formula & symmetry & system & functional & remark & result \\
\hline
Ta$_3$IrN (tantalum iridium nitride) & No. 63 & - & DFT (r2SCAN) & - & main component V$_{zz}$ of the EFG tensor at Ir 32.6 ×10²¹ V/m²; Ir-site field-gradient asymmetry parameter 0.42; magnitude of C$_Q$(Ir) 643 MHz; highest Ir NQR frequency 330 MHz \\
TiCu$_2$Au$_2$ intermetallic & No. 12 & 197Au Mössbauer parameters & DFT (r2SCAN) & - & ΔE$_Q$(Au) -0.95 mm/s; main component V$_{zz}$ of the EFG tensor at Au -8.26 ×10²¹ V/m²; Au-site field-gradient asymmetry parameter 0.70 \\
Zr$_3$Ni$_2$AuAl$_3$ intermetallic & No. 189 & 197Au Mössbauer parameters & DFT (r2SCAN) & - & ΔE$_Q$(Au) -1.20 mm/s; main component V$_{zz}$ of the EFG tensor at Au -11.3 ×10²¹ V/m²; Au-site field-gradient asymmetry parameter 0.00 \\
α-BaCaAlF$_7$ & - & electrons as charge carriers & r2SCAN + SOC & - & thermoelectric power (TEP) at room temperature with doping of 1e+18 per cubic centimetre -414 uV/K; thermoelectric power (TEP) at room temperature with doping of 1e+19 per cubic centimetre -222 uV/K; thermoelectric power (TEP) at room temperature with doping of 1e+20 per cubic centimetre -73 uV/K \\
Nb$_2$Ni$_2$Au intermetallic & No. 127 & 197Au Mössbauer parameters & DFT (r2SCAN) & - & ΔE$_Q$(Au) 2.34 mm/s; main component V$_{zz}$ of the EFG tensor at Au 22.1 ×10²¹ V/m²; Au-site field-gradient asymmetry parameter 0.00 \\
B$_2$CS & No. 122 & $\mathrm{B_{i}}$ center & hybrid DFT (HSE06) & further charges may be stable & donor level (1+/0) above E$_v$ 1.29 eV; donor level (1+/0) below E$_c$ 0.93 eV \\
C26H29HgNO3 & P1 & - & r2SCAN+rVV10 & - & main component V$_{zz}$ of the EFG tensor at Hg -120 ×10²¹ V/m²; Hg-site field-gradient asymmetry parameter 0.07 \\
Ti (titanium) & No. 166 & - & DFT (r2SCAN) & - & electron count per formula unit in the interstitial region 0.07 \\
Y$_2$ScAuN (yttrium scandium gold nitride) & No. 123 & 197Au Mössbauer parameters & DFT (r2SCAN) & - & ΔE$_Q$(Au) 2.84 mm/s; main component V$_{zz}$ of the EFG tensor at Au 26.8 ×10²¹ V/m²; Au-site field-gradient asymmetry parameter 0.00 \\
MnP$_4$O$_{11}$ & No. 14 & at 300 K & r2SCAN+U & - & frequency at 50% cumulative lattice thermal conductivity for 100 nm grains 72 cm⁻¹; frequency at 90% cumulative lattice thermal conductivity for 100 nm grains 426 cm⁻¹ \\
Ba$_3$TiIr$_2$O$_9$ (barium titanium iridium oxide) & No. 194 & - & DFT (r2SCAN) & - & magnitude of C$_Q$(Ir) 171 MHz; highest Ir NQR frequency 85.7 MHz \\
BaHgGeSe$_4$ & No. 40 & - & r2SCAN+rVV10 & - & main component V$_{zz}$ of the EFG tensor at Hg -23.4 ×10²¹ V/m²; Hg-site field-gradient asymmetry parameter 0.59 \\
In$_2$Sn$_3$S$_7$ (indium tin sulfide) & No. 11 & hole-type charge carriers & r2SCAN + SOC & The undoped crystal's own electrons and holes change the coefficient by 10 μV/K or more up to 10¹⁸ per cm³ at 600 K and up to 10¹⁹ at 900 K, and the second set's often at heavier doping and lower temperature too. Those values hang on the gap, and on giving electrons and holes the same relaxation time. r2SCAN usually makes a gap too narrow. HSE06 gives these bands a gap of 1.02 eV & thermoelectric power (TEP) at room temperature with doping of 1e+21 per cubic centimetre 34 uV/K \\
V$_6$FePt intermetallic & No. 38 & - & r2SCAN + SOC & - & magnetocrystalline anisotropy energy per unit volume 0.60 MJ/m³; E$_{MAE}$ 0.067 meV per magnetic atom \\
Ba$_3$Y$_2$MoO$_9$ (barium yttrium molybdenum oxide) & No. 15 & - & DFT (r2SCAN) & - & polaron-renormalized electron effective mass 5.1 m_e \\
AgP$_2$O$_6$ & No. 63 & at 300 K & DFT (r2SCAN) & - & Λ$_{median}$ of heat-carrying phonons 7.6 nm; median speed of heat-carrying phonons 3.0 km/s; thermal-conductivity-weighted median phonon lifetime 2.3 ps \\
LaBiCu$_2$O$_2$S$_2$ & No. 99 & $\mathrm{Mn_{Cu}}$ center, in the growth that favours it most & r2SCAN with HSE06 band edges & further charges may be stable & formation energy in the +1 charge state with the Fermi level at the valence band maximum 0.16 eV \\
Bi$_2$ZnCoO$_6$ (bismuth zinc cobalt oxide) & No. 146 & - & r2SCAN+U & - & rms atomic displacement of bismuth per Cartesian direction at 298 K 0.075 Å; rms atomic displacement of zinc per Cartesian direction at 298 K 0.081 Å; rms atomic displacement of cobalt per Cartesian direction at 298 K 0.062 Å; rms atomic displacement of oxygen per Cartesian direction at 298 K 0.085 Å \\
La2TaMoN5 & P21 & - & DFT (r2SCAN) & - & inverse volume compressibility 89.4 GPa; universal elastic anisotropy (A$_U$) 0.64 \\
CsTlMoCl$_6$ (cesium thallium molybdenum chloride) & No. 149 & - & r2SCAN + SOC & - & orbital magnetic moment of thallium with spins along c 0.005 μ_B; orbital magnetic moment of thallium with spins along [1 $\bar{1}$ 0] 0.003 μ_B \\
BaAu2GaAl & I-4m2 & 197Au Mössbauer spectrum & DFT (r2SCAN) & - & ΔE$_Q$(Au) 0.71 mm/s; main component V$_{zz}$ of the EFG tensor at Au 6.66 ×10²¹ V/m²; Au-site field-gradient asymmetry parameter 0.02 \\
Mn2CuZn6 & P6/mmm & - & r2SCAN + SOC & - & orbital magnetic moment of manganese with spins along c 0.008 μ_B; orbital magnetic moment of manganese with spins along [210] 0.008 μ_B \\
Mg$_8$Cu$_2$Au intermetallic & No. 12 & 197Au Mössbauer parameters & DFT (r2SCAN) & - & ΔE$_Q$(Au) -0.91 mm/s; main component V$_{zz}$ of the EFG tensor at Au -7.70 ×10²¹ V/m²; Au-site field-gradient asymmetry parameter 0.85 \\
Sc$_3$Au$_4$In intermetallic & No. 123 & 197Au Mössbauer parameters & DFT (r2SCAN) & - & ΔE$_Q$(Au) -0.15 mm/s; main component V$_{zz}$ of the EFG tensor at Au -1.26 ×10²¹ V/m²; Au-site field-gradient asymmetry parameter 0.85 \\